First-principles data

DD-RSH-CAM run on fluorite CaF₂, Au_Ca defect finished: distance from the Au atom to its nearest neighbour, Ca (charge -4) = 2.80 Å, displacement of the Au atom from the lattice site (charge -4) = 1.15 Å